Task: estimate the PET-MAD-S 1.6 (machine-learned potential) result for CuAgFrPo2 (I-4m2) (remark: doubtful: it relaxed to a cell whose proportions differ from the given one's by over 8%).
Answer: V/N 33 Å3/atom